DFT results

6-layer stack of WS2 in AbA BcB CaC AbA BcB AbA stacking, atomic planes listed from the bottom, A/B/C for anions and a/b/c for cations by HSE06 on r²SCAN+rVV10 geometries (remark: not checked against measurements) => valence band maximum relative to the vacuum above (at Γ) -5.513 eV, share of the valence band maximum on layer 1 from the bottom 0.00 %, share of the valence band maximum on layer 2 from the bottom 4 %, share of the valence band maximum on layer 3 from the bottom 16 %, share of the valence band maximum on layer 4 from the bottom 35 %, share of the valence band maximum on layer 5 from the bottom 35 %
2D TiOI2 (monolayer, NbOI2 prototype), initialized with a polar distortion and relaxed by GGA-PBEsol (remark: not checked against measurements; rough, as the gap is nearly or fully closed) => valence band maximum relative to the vacuum above -5.171 eV, conduction band minimum relative to the vacuum above -5.085 eV
a bilayer of H-MoSTe (S-Mo-Te from the bottom) on H-MoSTe (Te-Mo-S from the bottom) in AbA CbC stacking, sites lettered from the bottom, anions in capitals by r²SCAN+rVV10 (remark: not checked against measurements) => valence band maximum relative to the vacuum above (at Γ) -3.781 eV, share of the valence band maximum on layer 1 from the bottom 50 %, share of the valence band maximum on layer 2 from the bottom 50 %, conduction band minimum relative to the vacuum above (at K) -3.445 eV, share of the conduction band minimum on layer 1 from the bottom 50 %, share of the conduction band minimum on layer 2 from the bottom 50 %
a bilayer of GaSe-type GaInS2 (S-In-Ga-S from the bottom) on PtSe2 in AbC AbbA stacking, sites lettered from the bottom, anions in capitals, strained to a common lattice by DFT-LDA (remark: not checked against measurements) => valence band maximum relative to the vacuum above -5.183 eV, conduction band minimum relative to the vacuum above -4.188 eV
bilayer of boron phosphide on MoSSe (S-Mo-Se from the bottom) in AbA Bc stacking, stacking order: bottom → top, anions: uppercase, in-plane lattices: strained to match by DFT-LDA (remark: not checked against measurements) => valence band maximum relative to the vacuum above -5.371 eV, conduction band minimum relative to the vacuum above -4.580 eV
heterobilayer of antiparallel GaSe-type AlS stacked on HfS2 in the AbC AccA configuration, stacking order: bottom → top, anions: uppercase, in-plane lattices: strained to match by DFT-LDA (remark: not checked against measurements) => valence band maximum relative to the vacuum above -6.261 eV, conduction band minimum relative to the vacuum above -5.423 eV
parallel bilayer of Bi2Se3 in AbCaB CaBcA stacking, atomic planes listed from the bottom, A/B/C for anions and a/b/c for cations by HSE06 on r²SCAN+rVV10 geometries (remark: not checked against measurements) => valence band maximum relative to the vacuum above (at 0.05 of the way from Γ to M) -6.044 eV, share of the valence band maximum on layer 1 from the bottom 50 %, share of the valence band maximum on layer 2 from the bottom 50 %, conduction band minimum relative to the vacuum above (at Γ) -4.981 eV, share of the conduction band minimum on layer 1 from the bottom 50 %, share of the conduction band minimum on layer 2 from the bottom 50 %
HfSSe (S/Hf/Se, bottom to top) atop monolayer ZrS2, AbC BaC stacking, stacking order: bottom → top, anions: uppercase, in-plane lattices: strained to match by rev-vdW-DF2 with spin-orbit coupling (remark: not checked against measurements) => valence band maximum relative to the vacuum above (at Γ) -5.755 eV, share of the valence band maximum on layer 1 from the bottom 0.00 %, share of the valence band maximum on layer 2 from the bottom 100 %, conduction band minimum relative to the vacuum above (at M) -5.495 eV, share of the conduction band minimum on layer 1 from the bottom 98 %, share of the conduction band minimum on layer 2 from the bottom 2 %
SnSSe (S/Sn/Se, bottom to top) atop monolayer ZrS2, AbC AcB stacking, stacking order: bottom → top, anions: uppercase, in-plane lattices: strained to match by r²SCAN+rVV10 (remark: not checked against measurements) => valence band maximum relative to the vacuum above (at Γ) -6.274 eV, share of the valence band maximum on layer 1 from the bottom 0.00 %, share of the valence band maximum on layer 2 from the bottom 100 %, conduction band minimum relative to the vacuum above (at M) -5.043 eV, share of the conduction band minimum on layer 1 from the bottom 3 %, share of the conduction band minimum on layer 2 from the bottom 97 %
PtSSe(Se-Pt-S)/ZrS2 in AbC AbC stacking, PtSSe on top and its atoms listed from the bottom, stacking order: bottom → top, anions: uppercase, in-plane lattices: strained to match by rev-vdW-DF2 (remark: not checked against measurements) => valence band maximum relative to the vacuum above -6.558 eV, conduction band minimum relative to the vacuum above -6.171 eV
bilayer of SnSSe (Se-Sn-S from the bottom) on SnSSe (S-Sn-Se from the bottom) in AbC BcA stacking, atomic planes listed from the bottom, A/B/C for anions and a/b/c for cations by optB86b-vdW (remark: not checked against measurements) => valence band maximum relative to the vacuum above -6.409 eV, conduction band minimum relative to the vacuum above -5.825 eV
an α-In2Se3-type monolayer of AlInSe3 (Se-Al-Se-In-Se from the bottom), the polar form is the one with its fourfold metal below, in the reversed form with its fourfold metal above, on the polar form's lattice by r²SCAN+rVV10 (remark: not checked against measurements) => valence band maximum relative to the vacuum above (at K) -5.492 eV, conduction band minimum relative to the vacuum above (at Γ) -3.700 eV
two GaSe-type InTe layers stacked antiparallel in the AbbA CbbC sequence, atomic planes listed from the bottom, A/B/C for anions and a/b/c for cations by optB86b-vdW (remark: not checked against measurements) => valence band maximum relative to the vacuum above -5.180 eV, conduction band minimum relative to the vacuum above -4.244 eV
bilayer of α-In2Se3-type Al2Se3 (fourfold side down) in AbBcA CbBaC stacking, atomic planes listed from the bottom, A/B/C for anions and a/b/c for cations by r²SCAN+rVV10 (remark: not checked against measurements; rough, as the gap is nearly or fully closed) => valence band maximum relative to the vacuum above (at 0.24 of the way from Γ to M) -6.853 eV, share of the valence band maximum on layer 1 from the bottom 0.00 %, share of the valence band maximum on layer 2 from the bottom 100 %, conduction band minimum relative to the vacuum above (at M) -6.721 eV, share of the conduction band minimum on layer 1 from the bottom 100 %, share of the conduction band minimum on layer 2 from the bottom 0.00 %
a bilayer of GaSe-type Ga2SSe (Se-Ga-Ga-S from the bottom) on HfS2 in AbC AccA stacking, sites lettered from the bottom, anions in capitals, strained to a common lattice by rev-vdW-DF2 (remark: not checked against measurements) => valence band maximum relative to the vacuum above -6.284 eV, conduction band minimum relative to the vacuum above -5.506 eV
a bilayer of GaSe-type GaInTe2 (Te-Ga-In-Te from the bottom) in AbbA CaaC stacking, sites lettered from the bottom, anions in capitals by rev-vdW-DF2 (remark: not checked against measurements) => valence band maximum relative to the vacuum above -5.243 eV, conduction band minimum relative to the vacuum above -4.473 eV